{"compound": "Hf4CoN2", "space_group": "Cmcm, orthorhombic", "method": "r²SCAN", "volume per atom [A^3/atom]": 14}
{"compound": "TaV2C", "space_group": "P4/nmm, tetragonal", "method": "PBEsol", "shear elastic modulus [GPa]": 100, "Young's modulus (Y) [GPa]": 263}
{"compound": "ZnAlAsS", "space_group": "R3m", "method": "strained cells' stresses (r2SCAN+rVV10)", "longitudinal modulus used as AMSET input [GPa]": 130}
{"compound": "Ba2SrTeO6", "space_group": "R-3", "method": "Meep, on r2SCAN with the gap of HSE06", "extinction ratio of the wire-grid polarizer at 193 nm [dB]": 5.1, "TM transmittance of the wire grid at 193 nm [%]": 70}
{"compound": "CrP2O7", "space_group": "P2_1, monoclinic", "method": "r2SCAN+U, with HSE06's ε∞", "ω_max(Γ) with LO–TO splitting [1/cm]": 1267}
{"compound": "InGeSe", "space_group": "R-3m", "method": "Boltzmann equation in r2SCAN+rVV10", "fractional contribution of intermode tunnelling to κ_ph at T = 300 K from the phonon Boltzmann equation in r2SCAN [%]": 0.00, "ratio of the largest to the smallest principal lattice thermal conductivity at 300 K in r2SCAN with van der Waals interactions": 8.4, "smallest eigenvalue of the κ_L tensor at 300 K (r2SCAN-BTE) [W/m·K]": 1.93, "mean phonon Γ/ω (r2SCAN+vdW, 300 K) [%]": 0.6, "average lattice thermal conductivity at 300 K from the Boltzmann transport equation with r2SCAN [W/m·K]": 11.46}
{"compound": "LiSrAs", "space_group": "Pnma", "system": "(101) surface", "method": "r²SCAN", "surface energy γ [J/m2]": 0.8}
{"compound": "Sr3CaHf4O12", "space_group": "Pm, monoclinic", "method": "HSE06", "calculated minimum vertical gap between the valence and conduction bands [eV]": 5.91, "ρ [g/cc]": 7.47, "energy relative to competing phases [meV per atom]": 7}